Q: What does r2SCAN give for GaAl<sub>3</sub>In<sub>2</sub>P<sub>3</sub>As<sub>3</sub> (P1, No. 1)?
A: The cell volume per atom is 23.3 A^3/atom.

Task: estimate the r2SCAN result for ordered Cs<sub>0.4</sub>Li<sub>0.6</sub>I (C2/m, No. 12).
Answer: cell volume per atom 39.5 A^3/atom

Q: What does r2SCAN+D3(BJ) give for HfPt3Se8 (C2/m)?
A: The cell volume per atom is 23.0 A^3/atom.

Task: estimate the MACE-MPA-0 (machine-learned potential) result for Bi<sub>3</sub>In<sub>4</sub>Sb (I4mm, No. 107).
Answer: cell volume per atom 31.7 A^3/atom

Q: What does PBEsol give for SnCdAsSb (Cc, No. 9)?
A: The cell volume per atom is 31.0 A^3/atom.

Q: What does PET-OMAD-S (machine-learned potential) give for BaLa3 (R-3m)?
A: The cell volume per atom is 38.1 A^3/atom.

Q: What does HSE06 give for GaZnMgY<sub>3</sub> (Cm, No. 8)?
A: The cell volume per atom is 24.2 A^3/atom.

Q: What does r2SCAN give for Zn<sub>3</sub>Sc<sub>2</sub>Ge (Fmmm, No. 69)?
A: The cell volume per atom is 17.1 A^3/atom.